Simulation summary

The (11-22) surface of La5Ge3C (P63/mcm) was studied in r²SCAN, where its γ_surf equals 0.80 J m-2.